Calculated properties

When a neutral Mg monovacancy (next to 2 Ag, 5 La, 4 Mg and 1 Pt) in orthorhombic Mg4La2PtAg in Amm2, orthorhombic (32 atoms per supercell) is calculated with HSE, the density of states within about 0.4 eV of the Fermi energy is 0.510 states/eV per atom.
We ran GGA-PBEsol on a neutral Se vacancy (site 5 of 5) in a sheet of VPt2SSe5 (27-atom cell) (remark: doubtful) and found that its work function is 5.04 eV.
When Sc3InHf2N6 in Pm is calculated with HSE, the density of states within about 0.4 eV of the Fermi energy is 0.153 states/eV per atom.
We ran GGA-PBEsol on the (110) face of triclinic V2AgO6 in P-1, triclinic (9.9 Å thin film) and found that its net magnetization is 0.11 μB per atom.
When a neutral H interstitial in RhNi in I41/amd (36-atom cell, Rh-rich) is calculated with r2SCAN+SOC (remark: doubtful: it includes the strain energy of another functional's geometry), the E_form is 0.23 eV.
When the (110) face of tetragonal IrRh2Al3 in P4/mmm, tetragonal (8.4 Å thin film) is calculated with r²SCAN, the E_surf is 2.08 J m⁻².
When the (11-20) face of trigonal Rh3Zn2Sb in P-3m1, trigonal (4.3 Å thin film) is calculated with WC (remark: doubtful: it includes the strain energy of another functional's geometry), the E_surf is 1.67 J m⁻².
When the (010) face of monoclinic Pb3SnSe4 in C2/m, monoclinic (8.6 Å thin film) is calculated with HISS+SOC, the ionization potential is 5.03 eV.
We ran optB88-vdW on ZrTi6N7 in I4/mmm and found that its density of states within about 0.4 eV of the Fermi energy is 0.431 states/eV per atom.
When neutral Ni on the Ru site in tetragonal RuCoNiAl in I-4m2, tetragonal (32 atoms per supercell) is calculated with HSE, the density of states within about 0.4 eV of the Fermi energy is 0.310 states/eV per atom, the spin polarization P close to the Fermi level is -20.39 %, the total magnetic moment per cell is 31.47 Bohr magnetons and the highest spin magnetic moment among all atomic sites is 2.260 Bohr magnetons.
When the (100) face of orthorhombic Mn2CoAl2B2 in Cmmm, orthorhombic (5.7 Å thin film) is calculated with r2SCAN+rVV10, the theoretical band gap is 0.00 eV.
We ran r2SCAN+D3(BJ)-ATM on a substitutional Cl impurity at the S site in monoclinic KNa2PO3S in Cm, monoclinic (substitution level 1/4) and found that its theoretical largest gap near EF is 1.840 eV and its theoretical energy of the lowest unoccupied state relative to the highest occupied state is 1.840 eV.
When hexagonal La2CuAl3 in P6_3/mmc, hexagonal is calculated with r²SCAN, the density of states within about 0.4 eV of the Fermi energy is 0.509 states/eV per atom.
We ran LC-ωPBE on a substitutional Cl impurity at the Te site (4-fold site) in orthorhombic Sc4N2Te3 in Pnma, orthorhombic (substitution level 1/12) (remark: doubtful) and found that its theoretical largest gap near EF is 3.986 eV and its theoretical energy of the lowest unoccupied state relative to the highest occupied state is 3.986 eV.
We ran PBEsol+D3(BJ) on a neutral Br vacancy in Ca2H3Br in P-3m1 (54-atom cell) and found that its total magnetic moment per cell is 1.002 Bohr magnetons and its highest spin magnetic moment among all atomic sites is 0.023 Bohr magnetons.
We ran r²SCAN on the (11-20) face of trigonal ordered Hf0.25Zr0.75Sb0.5P0.5 in P3m1, trigonal (3.8 Å thin film) (remark: doubtful) and found that its E_surf is 1.18 J m⁻².